Ta4N3 [I4/mmm], W solute, chemically ordered phase, element-rich limits from the elemental references or spontaneous vacancies, no competing phases considered by PBEsol on r²SCAN geometries (remark: the same calculation in r2SCAN missed its lab check; this route is in doubt) → Ta-rich equilibrium activation enthalpy of diffusion via V_Ta, with its most stable site as the zero of energy 4.99 eV, activation energy for Ta-vacancy-mediated diffusion at equilibrium under N-rich conditions, referenced to the most stable site 3.98 eV
Ta2N [P-31m], Si solute, Δμi ≤ 0 and vacancy E_f ≥ 0 as the only bounds on the rich limits, no limits from other compounds by optB86b-vdW on r²SCAN geometries (remark: the same calculation in r2SCAN missed its lab check) → Ta-rich equilibrium activation enthalpy of diffusion via V_Ta, with its most stable site as the zero of energy 5.82 eV, activation energy for Ta-vacancy-mediated diffusion at equilibrium under N-rich conditions, referenced to the most stable site 3.51 eV
TaSi2 [P6222], dissolved Ru, rich limits set by the pure elements or spontaneous vacancies, ignoring other compounds by optB86b-vdW on r²SCAN geometries (remark: the same calculation in r2SCAN missed its lab check; this route is in doubt) → Ta-rich equilibrium activation enthalpy of diffusion via V_Ta, with its most stable site as the zero of energy 8.44 eV, activation energy for Ta-vacancy-mediated diffusion at equilibrium under Si-rich conditions, referenced to the most stable site 7.08 eV